Calculated properties

Hf4AuC2S (space group P-6m2), neutral Kr interstitial, 32-atom cell, from the pure elements by DFT (PBEsol) -> formation energy 6.3 eV